DFT results

According to r²SCAN, Cr1 Ni1 P2 (P6_3/mmc) has a density of 5.71 g/cm³, an energy above competing phases of 106 meV/atom, a cohesive energy of 4.16 eV/atom and a states at Fermi level of 0.44 per eV per atom.